Computed values

PBEsol predicts that RuPtAl2 in Pmmm has a lowest zone-centre optic mode frequency (negative when imaginary) of 110.0 cm-1, an e-ph resistivity at room temperature (I ∥ ab) of 8.406 micro-ohm cm, a c-axis ρ_e-ph at room temperature of 6.158 micro-ohm cm, a total EPC strength λ of 0.252 and a mean free path l_e of conduction electrons at room temperature of 31.10 nm.
PET-OMAD-S (machine-learned potential) gives LaPt2ScZn in I-4m2 (under biaxial strain of +3% in the (001) plane, other dimensions fixed) a lowest zone-centre optic mode frequency (negative when imaginary) of 43.49 cm-1.
r2SCAN gives Br5ClCs2Ru in I4mm a lowest zone-centre optic mode frequency (negative when imaginary) of -37.59 cm-1.
PBEsol gives Ge7SiSn4 in P3m1 (under biaxial strain of -3% in the (0001) plane, other dimensions fixed) a lowest zone-centre optic mode frequency (negative when imaginary) of 21.84 cm-1.
PET-MAD-S 1.6 (machine-learned potential) gives Ag2MgS4Si in I-4 a lowest zone-centre optic mode frequency (negative when imaginary) of 32.54 cm-1.
rVV10 gives HfS5SeSn2 in Cm (-4.5% [001] uniaxial strain) a lowest zone-centre optic mode frequency (negative when imaginary) of 34.86 cm-1.
r2SCAN predicts that Cd2S2TeZn in Imm2 has a lowest zone-centre optic mode frequency (negative when imaginary) of 44.18 cm-1, an isotropic average of the lattice thermal conductivity tensor at room temperature of 6.522 W/(m·K) and an isotopically pure lattice thermal conductivity κ_pure at room temperature, averaged over x, y and z of 6.724 W/(m·K).
PBEsol predicts that AlBiCu2OSe3 in P1 (remark: doubtful: it relaxed to a cell whose proportions differ from the given one's by over 8%) has a lowest zone-centre optic mode frequency (negative when imaginary) of 47.21 cm-1.